Simulation summary

Within r2SCAN meta-GGA, Ga2 Te5 in I4/m, tetragonal (remark: doubtful: it includes the strain energy of another functional's geometry) is found to have an E_f of -0.28 eV atom⁻¹.
B5 In1 N6 in P31m, trigonal was studied in DFT (PBE) (remark: doubtful: it includes the strain energy of another functional's geometry), where its E_f equals -0.65 eV atom⁻¹.
Within PBE+D3(BJ), Al5 Ga3 N8 in P-4, tetragonal (remark: doubtful: it includes the strain energy of another functional's geometry) is found to have an E_f of -1.06 eV atom⁻¹.
TaWMo2Ge4Si4 in Imm2 was studied in DFT (PBEsol) (remark: doubtful: it includes the strain energy of another functional's geometry), where its E_f equals -0.33 eV atom⁻¹.
Within SevenNet-l3i5+D3(BJ) (machine-learned potential), HfZrN2Cl2 in R3m is found to have an E_f of -1.96 eV atom⁻¹.
Within DFT-LDA, a freestanding sheet of Bi1 Sb1 Se2 Te1 in R3m, rhombohedral (1 layer) (remark: doubtful: it includes the strain energy of another functional's geometry) is found to have an E_f of -0.17 eV atom⁻¹.
Within optB86b-vdW, Ge2 Si2 Ta1 Ti1 in C2, monoclinic (remark: doubtful: it includes the strain energy of another functional's geometry) is found to have an E_f of -0.41 eV atom⁻¹.
Within DFT (PBE), Al2AsSb in R3m is found to have an E_f of -0.29 eV atom⁻¹.
Within revTPSS, CsMgCl3 in R-3m (remark: doubtful: it includes the strain energy of another functional's geometry) is found to have an E_f of -2.04 eV atom⁻¹.
Within DFT (PBE), InAlPAs in P3m1 is found to have an E_f of -0.37 eV atom⁻¹.
Within DFT (PBE), Al3 B2 Ga1 N6 in P31m, trigonal is found to have an E_f of -0.98 eV atom⁻¹.
In4B2AsP5 in Cm was studied in r2SCAN meta-GGA (remark: doubtful: it includes the strain energy of another functional's geometry), where its E_f equals -0.18 eV atom⁻¹.